Compound; Case; Method; Remark; Result
amorphous HfO2 with 6.7 F per nm²; P atom (bonded to 3 H, and to Hf of the surface) of intact adsorbed PH3, coverage 0.84 per nm²; HSE06 ΔSCF on r²SCAN+rVV10 geometries; "its lab check passed, but had no case like this; one small patch, and a learned potential made the glass; the surface is metastable, as it has a lower form; a bond of the surface opens"; core-level P 2p3/2 binding energy (from the vacuum level of the adsorbate-free surface, calibrated to one measured line) 137.34 eV
Ir(111) with a quarter monolayer of O adsorbed at fcc hollows in a (2×2) pattern; P atom (bonded to 3 Cl, and to Ir of the surface) of intact adsorbed PCl3, adsorbed at an areal density of 0.98/nm²; PBEsol ΔSCF on r²SCAN+rVV10 geometries; "its lab check passed, but had no case like this; at best metastable, as a reacted form is lower"; core-level P 2p3/2 binding energy (from the Fermi level, calibrated to one measured line) 132.22 eV
bare (110) face of InP; "surface P atom (bonded to 3 In, and to Mo of the adsorbate; 0.3 Å below the adsorbate-free surface's top heavy atom) beside intact adsorbed MoF6, adsorbed at an areal density of 0.68/nm²"; PBEsol ΔSCF on r²SCAN+rVV10 geometries; its lab check passed, but had no case like this; "core-level P 2p3/2 binding energy (from the vacuum level of the adsorbate-free surface, calibrated to one measured line) 133.82 eV; core-level P 2p3/2 binding-energy shift (relative to the substrate's own line) 0.31 eV"